Calculated properties

According to r2SCAN meta-GGA, monoclinic Ba2MgAgAl4 (No. 12) (+1.6% uniaxial strain along [010]) has a lattice parameter a of 12.74 Å, a lattice parameter b of 4.610 Å, a c of 8.013 Å, a ρ of 3.721 g/cm^3, a ⟨dNN⟩ of 2.919 Å and a mean ε_trans of -0.472 %.

At the r2SCAN meta-GGA level, rhombohedral SrSnZr2O6 (No. 146) (remark: doubtful: two programs disagree under PBEsol) shows an electron band mass of 2.10 m₀.

At the PET-OMat-S (machine-learned potential) level, YRu2GeC (Cmcm) shows a bulk modulus K of 166 GPa.

At the PET-OMat-S (machine-learned potential) level, tetragonal TiFeNi2 (No. 139) shows a Hill-averaged shear modulus GH of 70.56 GPa, an aggregate Young's modulus Y (VRH) of 184.2 GPa, a C11 of 199.8 GPa, a C12 of 139.7 GPa, a C13 of 124.2 GPa and a C33 of 249.3 GPa.

According to DFT (PBEsol), cubic VCu3 (No. 221) has an atomic volume of 12.3 Å^3/atom.

At the DFT (PBEsol) level, triclinic Ga2Al3InN6 (No. 1) shows a strong-absorption onset (α = 10 μm⁻¹) of 3.615 eV, a reflectance at 589 nm of 19.65 %, a real part of the complex refractive index at 589 nm of 2.593, a k at 589 nm of 0.010, a real part of the complex refractive index at 193 nm of 2.712 and a k at 193 nm of 1.527.

At the MACE-MPA-0 (machine-learned potential) level, HfZrIrCo (F-43m) (remark: not the ground state) shows a wavenumber of the lowest-lying optical phonon at the Brillouin zone centre (negative if imaginary) of 79.56 cm⁻¹.

According to SevenNet-l3i5 (machine-learned potential), Sr2RhNiSi2 (P-4m2) has a Hill-averaged shear modulus GH of 16.30 GPa, an aggregate Young's modulus Y (VRH) of 40.29 GPa, a C11 of 86.30 GPa, a C12 of 19.76 GPa, a C13 of 13.31 GPa and a C33 of 20.09 GPa.

At the DFT (PBEsol) level, orthorhombic Cd4SSe2Te (No. 38) (at 8 GPa) (remark: doubtful: the gap is so narrow that the bands may be inverted) shows an electron band mass of 0.08 m₀.

At the WC level, monoclinic Hg3BiI3 (No. 6) (-1.5% uniaxial strain along [010]) shows a strain-induced change in total energy of 0.497 meV atom⁻¹ and a σ_uniaxial (tensile > 0) of -0.260 GPa.

At the rMS-RPBEl level, orthorhombic FeAs3O7 (No. 20) (remark: not the ground state; doubtful) shows an atomic volume of 11.6 Å^3/atom.

At the GW (G₀W₀@r2SCAN) level, orthorhombic Mo2VReTe8 (No. 44) shows a calculated energy band gap of 0.85 eV.